PBEsol ΔSCF on r2SCAN geometries gives an O atom (bonded to 2 Hf at 2.13 to 2.18 Å and 2 Zr at 2.25 to 2.30 Å; 4.1 Å into the orthorhombic Hf0.5Zr0.5O2 from the electrode's outer plane that the polarization points towards) in a stack of orthorhombic Hf₀.₅Zr₀.₅O₂ sandwiched between W(001) electrodes with 6.0 additional O atoms/nm² (remark: atoms' shifts narrowly missed their lab check; one small model of the interface; the stack has a lower, rebuilt form; the oxide's binding energies are probably too high) a core-level O 1s binding energy (from the Fermi level, calibrated to one measured line) of 530.82 eV. optB88-vdW//rev-vdW-DF2 predicts that the dissociation of adsorbed Mo(NH₃)Cl into adsorbed Mo(NH₂)Cl and H on Mo/N-terminated β-Mo₂N(001) (remark: the same calculation in rev-vdW-DF2 missed its lab check) has an activation barrier from the adsorbed reactant of 0.67 eV. LAK on r2SCAN geometries predicts that an O atom (bonded to 1 Ga and 3 Zn; 3.23 Å from the defect) at an O vacancy (charge 0; the missing O was bonded to 2 In and 2 Zn; nearest metals In at 1.4 Å, Zn at 2.0 Å, Zn at 2.0 Å, Zn at 3.3 Å and Ga at 3.3 Å) in melt-quenched amorphous InGaZnO₄ (quench rate 270 K/ps) (remark: such values missed their lab check; a learned potential made the glass; the structure isn't a minimum in HSE06; includes a lasting rearrangement of the glass) has a quadrupole coupling C_Q of ¹⁷O of -3.09 MHz. scalar-relativistic r2SCAN predicts that an isolated neutral Ru–Rh atom pair (lowest electronic state obtained, classical binary collision, repulsive part of the potential only, rhodium on ruthenium at rest, incident energy in the lab frame) (remark: not checked against measurements) has a nuclear stopping cross section (at 202 eV) of 450 eV Å², a nuclear stopping cross section (at 605 eV) of 913 eV Å², a nuclear stopping cross section (at 2018 eV) of 1810 eV Å² and a nuclear stopping cross section (at 6054 eV) of 2970 eV Å². rev-vdW-DF2//r2SCAN+rVV10 gives the reaction PH2* → PH* + H* (decomposition of an adsorbed fragment; the group's H moves to a surface Si atom that is two bonds from its site, and its P atom bonds to a surface Si atom that is two bonds from its site) at the two atoms of one dimer (Si-PH2 and Si-H) on otherwise clean Si(001)-2×1 (2.36 nm² cell) (remark: r2SCAN+rVV10 missed its lab check on barriers; a bare dimer is flat rather than buckled in some state; a spin crossing wasn't calculated) an activation barrier of 1.20 eV. PBEsol + Boltzmann transport with a constant relaxation time predicts that monoclinic Bi₇Cu₄S₁₂ (#12) (r2SCAN-relaxed structure, b < c < a) (remark: the same calculation in r2SCAN missed its lab check on Hall coefficients for a constant mean free path; a component's sign depends on the scattering that is assumed; so anisotropic that a polycrystal's value can lie far from the mean) has an ordinary weak-field Hall coefficient at 295 K (negative if electron-like) (averaged over directions) of -42.8 ×10⁻¹⁰ m³/C. HSE06 predicts that the complex formed by Mn replacing Ga and a Ga vacancy in wurtzite GaN (#186) (spin magnetic moments of 2 and 3 μB in charge states -1 and -2, respectively) (remark: the spin is unsure; may be a broken-symmetry spin state) has a mass-weighted displacement ΔQ between the charge states (-1/-2) of 1.69 amu^½ Å and a largest displacement of an atom between the charge states (-1/-2) of 0.10 Å. PBE0-D3(BJ) gives the gas-phase reaction Hf(NMe2)3(OMe) → Hf(NMe2)3 + OMe (remark: not checked against measurements) a bond dissociation enthalpy at 298 K of 478.7 kJ/mol and a reaction entropy at 298 K and 1 bar of 157 J/(mol K). r2SCAN+rVV10 predicts that TiCl₄ on GaAs(110) where each outermost Ga holds one OH and each outermost As holds one H (undissociated, 0.74 molecules/nm²) (remark: the surface is metastable, as it has a lower form; at best metastable, as a reacted form is lower in r2SCAN+rVV10) has a shortest bond from adsorbate Ti to surface O of 2.08 Å, a shortest hydrogen bond (O-H···Cl, from the surface's H to the acceptor) of 2.45 Å and a largest change in Ti-Cl bond length on adsorption of 0.079 Å. rev-vdW-DF2 predicts that the band of the bend of GeH bonded to Ge and two Si (mixed with the bend of GeH bonded to two Ge and Si; 4 modes per cell) on Si0.5Ge0.5(100)-(2×1), with one H on each dimer atom (1.2 nm² cell) (remark: not checked against measurements; one random arrangement of the alloy) has an infrared intensity (per cell, field normal to the surface) of 0.9 km/mol. r2SCAN-D4//ωB97X-D3(BJ) gives e + Ti(NH₂)₄ → NH₂ + Ti(NH₂)₃+ + 2e (dissociative ionization, gas phase) (remark: not checked against measurements) a thermochemical threshold energy at 0 K of 9.84 eV. ωB97M(2) with measured sublimation enthalpies and rev-vdW-DF2's formation energy of the solid gives the reaction 2 Co(iPr-dad)2(g) + SiCl4(g) → Co2Si(s) + 4 CH3CN(g) + 2 C2H4(g) + 10 C2H2(g) + 4 H2(g) + 4 HCl(g) + 4 NH3(g) (iPr-dad: 1,4-diisopropyl-1,4-diazabutadiene) (remark: the same calculation in ωB97M-V missed its lab check) a reaction enthalpy at 298 K of 28.80 eV. r2SCAN predicts that hexagonal Si₃N₄ (#176) (β-Si₃N₄ structure, equibiaxial tensile strain in the (112̄0) plane, out-of-plane lattice relaxed) has a biaxial modulus (at small strain) of 510 GPa. LAK on r2SCAN geometries predicts that an O atom (neighbours Ga at 1.87 Å (which has 4 O), Zn at 1.99 Å (4 O), In at 2.09 Å (4 O), Zn at 2.28 Å (5 O); 3.78 Å from the defect) at an O vacancy holding one H (charge 0; as H on metal; the missing O was bonded to 2 In and 2 Zn; nearest metals In at 1.9 Å, Zn at 2.0 Å, Zn at 2.2 Å, In at 2.7 Å and Zn at 3.5 Å) in amorphous 1:1:2 indium-gallium-zinc oxide (remark: not checked against measurements; a learned potential made the glass; this form is never the stable one in HSE06) has an isotropic ¹⁷O hyperfine coupling of -39.9 MHz, a principal ¹⁷O hyperfine value (smallest in size) of -30.8 MHz, a principal ¹⁷O hyperfine value (middle in size) of -31.1 MHz and a principal ¹⁷O hyperfine value (largest in size) of -57.7 MHz. r2SCAN ΔSCF on r2SCAN+rVV10 geometries gives an N atom (bonded to 2 C and Mo, and to Al of the surface) of intact adsorbed Mo(NMe2)4 on amorphous Al₂O₃ surface at a coverage of 7.2 OH per nm² (surface coverage 0.90 nm⁻²) (remark: its lab check passed, but had no case like this; one small patch, and a learned potential made the glass; the surface is metastable, as it has a lower form; at best metastable, as a reacted form is lower) a core-level N 1s binding energy (from the vacuum level of the adsorbate-free surface, calibrated to one measured line) of 403.68 eV. LAK on r2SCAN geometries gives an O atom (bonded to 3 In and 1 Ga; 3.58 Å from the defect) at interstitial H (charge -1; as a hydroxyl; nearest metals In at 2.6 Å, In at 2.6 Å, In at 3.2 Å, Ga at 3.2 Å and In at 3.3 Å) in indium gallium oxide (amorphous, 3 In per 1 Ga) (remark: such values missed their lab check; a learned potential made the glass; it may ionize in a larger cell; metals trap two of the electrons, and in HSE06 such forms are almost never as stable as charge +1) a quadrupole coupling C_Q of ¹⁷O of -1.11 MHz.